defect chalcopyrite zinc gallium sulfide by CHGNet 0.3.0 (machine-learned potential) => energy relative to the P-42m structure 0.93 meV/atom